Within HSE, a neutral Ba vacancy in Ba2H3I (P-3m1) (24-atom cell, from the pure elements) is found to have an E_form of 3.6 eV.

A neutral C vacancy in Zr5TaC2N4 (P-6m2) (48-atom cell, from the pure elements) was studied in r²SCAN, where its E_form equals 1.7 eV.

A neutral missing silicon atom (VSi) (site 2 of 5) in orthorhombic SnSi5CGe5 (#25) (48-atom cell, chemical potentials of the pure elements) was studied in r²SCAN, where its E_form equals 2.7 eV.

A neutral missing silicon atom (VSi) (site 2 of 5) in tetragonal Mo4Ge3Si5 (#99) (48-atom cell, chemical potentials of the pure elements) was studied in MACE-MPA-0 (machine-learned potential), where its E_form equals 1.5 eV.

Within HSE, a neutral native platinum interstitial (Pt_i) in monoclinic Ag3PtF7 (#8) (33-atom cell, chemical potentials of the pure elements) (remark: doubtful: it includes the strain energy of another functional's geometry) is found to have an E_form of 2.0 eV.

A neutral missing oxygen atom (VO) (site 2 of 3) in monoclinic Ba2Ir3O8 (#12) (26-atom cell, chemical potentials of the pure elements) was studied in r²SCAN, where its E_form equals 3.1 eV.

Within SOGGA, a neutral P vacancy in LiSrP (P63/mmc) (24-atom cell, from the pure elements) is found to have an E_form of 4.0 eV.

A neutral missing bismuth atom (VBi) (next to 2 Bi, 1 Sb and 3 Sn) in triclinic Sn3SbBi3 (#2) (28-atom cell, chemical potentials of the pure elements) was studied in HSE (remark: doubtful: it includes the strain energy of another functional's geometry), where its E_form equals 0.8 eV.

Within MS1, a neutral missing aluminum atom (VAl) in rhombohedral Ba2Mg3Al (#166) (24-atom cell, chemical potentials of the pure elements) (remark: doubtful: it includes the strain energy of another functional's geometry) is found to have an E_form of 0.8 eV.

Within MACE-MPA-0 (machine-learned potential), neutral antisite arsenic on the gallium sublattice (AsGa) in monoclinic InGa2AlAs4 (#12) (32-atom cell, chemical potentials of the pure elements) is found to have an E_form of 0.4 eV.

A neutral S interstitial in HfGaS (P4/nmm) (48-atom cell, from the pure elements) was studied in HSE (remark: doubtful: it includes the strain energy of another functional's geometry), where its E_form equals 1.5 eV.

Within MACE-MPA-0 (machine-learned potential), neutral antisite iridium on the ruthenium sublattice (IrRu) (site 1 of 2) in tetragonal Ru2IrCuAl4 (#123) (32-atom cell, chemical potentials of the pure elements) is found to have an E_form of -0.6 eV.